DFT results

(010)-oriented Tl3SbS4 surface (space group P-1), terminated by Tl over S / r2SCAN+rVV10 / Δz of surface Tl (positive away from the slab center) -0.24 Å
(001)-oriented Co(VO)2(PO4)2 surface (space group P21/c), terminated by O (out of O2P) over O, V, O, OP (out of O2P) and O / r2SCAN+U / Δz of surface O (positive away from the slab center) 0.02 Å
KSmF4 (space group Pnma), (102) surface, ending in F over KF / r2SCAN / Δz of surface F (positive away from the slab center) -0.18 Å
(110)-oriented YbPd surface (space group Pm-3m), terminated by YbPd over YbPd / r2SCAN / Δz of surface Pd (positive away from the slab center) -0.26 Å / Δz of surface Yb (positive away from the slab center) 0.06 Å
(001)-oriented Zr2Zn surface (space group I4/mmm), terminated by Zr over Zn / r2SCAN / Δz of surface Zr (positive away from the slab center) -0.15 Å
TaSe (space group R-3m), (0001) surface, ending in Se over Ta / r2SCAN+rVV10 / Δz of surface Se (positive away from the slab center) 0.02 Å
Ba3V2Se8 (space group R-3m), (0001) surface, ending in Ba over 3 Se / r2SCAN+rVV10 / Δz of surface Ba (positive away from the slab center) -0.15 Å
(110)-oriented chalcopyrite AgGaS2 surface (space group I-42d), terminated by S over AgGa / r2SCAN / Δz of surface S (positive away from the slab center) 0.36 Å